According to DD-RSH-CAM with spin-orbit coupling, CsNbSBr₄ in C2, No. 5 has a computed energy gap of 3.67 eV.